1. LaV3O9 (lanthanum vanadium oxide) (space group C2221): r2SCAN bulk modulus B0 39 GPa
2. Sn2LiIBr4 (space group C2/m): r²SCAN+rVV10 minimum Li–Br interatomic distance 2.71 Å, minimum Sn–Br interatomic distance 2.90 Å, minimum Sn–I interatomic distance 3.30 Å
3. EuP6N12H4 (space group Fmm2): r2SCAN electron effective mass along [001] 0.80 m_0, effective mass of electrons along the crystallographic b axis 0.82 m_0, me*[100] 1.1 m_0
4. CuAu3Zn2 (space group Cmmm): r2SCAN lightness in the CIE L*a*b* color space 88, CIE 1976 a* coordinate 9, colour coordinate b* 19, C* 21
5. intermetallic Ca2Pt2Au (space group Immm): r2SCAN spectral reflectance R(λ) at 450 nm 38 %, spectral reflectance R(λ) at 550 nm 45 %, spectral reflectance R(λ) at 633 nm 49 %, spectral reflectance R(λ) at 650 nm 49 %
6. intermetallic ZrNb2V9 (space group R-3m): r2SCAN plasma frequency ωp 2.12 eV, root-mean-square Fermi velocity 1.54 ×10⁵ m/s, figure of merit ρ0λ 19.4 ×10⁻¹⁶ Ω m², lowest plasma frequency ωp 1.65 eV, largest principal plasma frequency 2.32 eV, product of bulk resistivity and mean free path (ρ0λ) along the optimal axis 16.9 ×10⁻¹⁶ Ω m²
7. MoMnRhSi (space group F-43m): r2SCAN interband part of Im ε(ω) at a photon energy of 0.5 eV 8.7, interband part of Im ε(ω) at a photon energy of 0.75 eV 15, interband part of Im ε(ω) at a photon energy of 1 eV 19, interband part of Im ε(ω) at a photon energy of 1.25 eV 13, interband part of Im ε(ω) at a photon energy of 1.5 eV 21, interband part of Im ε(ω) at a photon energy of 2 eV 31
8. LaNiPt3B (lanthanum nickel platinum boride) (space group P6/mmm): r2SCAN (remark: metallic, and in good metals electrons carry most of the heat) bulk modulus divided by modulus of rigidity 2.38, vl 4.55 km/s, transverse acoustic velocity 2.36 km/s, Debye velocity 2.64 km/s, TD 313 K, minimum lattice thermal conductivity κ_min 0.82 W/mK
9. PuLaH2Cl4 (space group P-6m2): r²SCAN+rVV10 average QTAIM charge of La 1.99 e, average QTAIM charge of Pu 1.95 e, average QTAIM charge of H -0.57 e, average QTAIM charge of Cl -0.70 e
10. intermetallic SrPd4CuIn2 (space group R-3m): r2SCAN bulk modulus B0 77 GPa
11. K4Cu3Br10 (potassium copper bromide) (space group I4/mmm): r²SCAN+U+rVV10 average atomic basin volume of potassium from Bader analysis 21.9 Å^3, average atomic basin volume of copper from Bader analysis 11.4 Å^3, average atomic basin volume of bromine from Bader analysis 34.2 Å^3
12. intermetallic La4Rh2Au5 (space group P2/m): r2SCAN rigidity modulus 21.6 GPa, E 58.5 GPa, Poisson's coefficient ν 0.35, density 10.9 g/cc, bulk modulus of elasticity 60.3 GPa, Ranganathan–Ostoja-Starzewski anisotropy index 0.98
13. Ba3CaIrO6 (barium calcium iridium oxide) (space group R-3c): r2SCAN effective hole mass parallel to the ab plane 5.5 m_0, effective mass of holes in the c direction 2.3 m_0
14. Mg2NiIrAs2 (magnesium nickel iridium arsenide) (space group Ibam): r2SCAN 4p orbital population per As atom (occupied states) 4.2, occupied As 4p band center relative to the Fermi level -4.50 eV
15. intermetallic Sr3PdSn3 (space group C2/m): r2SCAN Sr 4d partial density of states at the Fermi level per eV per Sr atom 0.27, Pd 4d partial density of states at the Fermi level per eV per Pd atom 0.27, Sn 5s partial density of states at the Fermi level per eV per Sn atom 0.021, Sn 5p partial density of states at the Fermi level per eV per Sn atom 0.38
16. SrAgBiF6 (strontium silver bismuth fluoride) (space group P42nm): r2SCAN density 5.16 g/cc
17. intermetallic Hf3ZrZn2 (space group P4/mmm): r2SCAN lightness in the CIE L*a*b* color space 78, CIE 1976 a* coordinate 1, colour coordinate b* 1, C* 1
18. KNa2NbBr8 (potassium sodium niobium bromide) (space group P-1): r²SCAN+rVV10 ΔE_hull 80 meV/atom, cohesion energy 3.18 eV atom⁻¹, density 3.79 g/cc
19. CaLaPt10Sb2 (calcium lanthanum platinum antimonide) (space group R-3): r2SCAN size of the La NMR quadrupolar coupling CQ 44.7 MHz, highest pure quadrupole resonance frequency of lanthanum 9.59 MHz, Sb-site Vzz -26.5 ×10²¹ V/m², Sb-site field-gradient asymmetry parameter 0.00, size of the Sb NMR quadrupolar coupling CQ 348 MHz, highest pure quadrupole resonance frequency of antimony 104 MHz
20. cubic cadmium peroxide: r2SCAN pressure coefficient of the band gap dE_g/dP 24.5 meV/GPa, calculated volumetric deformation potential of the energy gap -3.10 eV, calculated hydrostatic deformation potential of the lowest direct gap (dE/d ln V) -3.49 eV, bulk modulus of elasticity 127 GPa
21. intermetallic VFeCoIr (space group Pmmm): r2SCAN DOS at EF 0.73 per eV per atom
22. Mo2MgCuBa2F14 (space group C2/c): r²SCAN+U shifted to the HSE06 gap n (λ = 589 nm, E at 37° to a) 1.60, refractive index at 589 nm at 37° to the c axis 1.71, nb(589 nm) 1.71
23. Y2CoPtO6 (yttrium cobalt platinum oxide) (space group P21/c): r²SCAN+U rigidity modulus 63.1 GPa, E 170 GPa, Poisson's coefficient ν 0.35, density 7.58 g/cc, bulk modulus of elasticity 182 GPa, Ranganathan–Ostoja-Starzewski anisotropy index 0.39
24. intermetallic Sc4Rh2CuIn (space group R-3m): r2SCAN ρλ along the worst axis 14.5 ×10⁻¹⁶ Ω m²
25. PdCs4As2S8 (space group P-1): r²SCAN+rVV10 effective mass of holes at 11° to the b-axis 2.8 m_0, mh at 8° to [001] 7.5 m_0, effective mass of holes at 13° to the bc-plane normal 10 m_0
26. C8H10BaN4O8 (space group P-1): r²SCAN+rVV10 average QTAIM charge of Ba 1.73 e, average QTAIM charge of C 1.14 e, average QTAIM charge of O -1.28 e, average QTAIM charge of N -1.36 e, average QTAIM charge of H 0.48 e
27. Mg2CuGe (magnesium copper germanide) (space group P21/m): r2SCAN V/N 17 Å³/atom
28. V2ZnN (vanadium zinc nitride) (space group P63/mmc): r2SCAN bulk modulus B0 170 GPa
29. GeNbTe (space group P4/nmm): r²SCAN+rVV10 average QTAIM charge of Ge -0.44 e, average QTAIM charge of Nb 1.13 e, average QTAIM charge of Te -0.69 e
30. intermetallic Ca2Pd2AgAu5 (space group P4/mbm): r2SCAN formation energy -0.5 eV atom⁻¹
31. C22H18N4O6 (space group P-1): r²SCAN+rVV10 average atomic basin volume of carbon from Bader analysis 9.5 Å^3, average atomic basin volume of hydrogen from Bader analysis 5.0 Å^3, average atomic basin volume of oxygen from Bader analysis 16.6 Å^3, average atomic basin volume of nitrogen from Bader analysis 14.2 Å^3
32. SrUMoO6 (strontium uranium molybdenum oxide) (space group C2/c): r²SCAN+U hole effective mass perpendicular to the bc plane 2.5 m_0, effective mass of holes in the c direction 9.1 m_0, mh* along b 49 m_0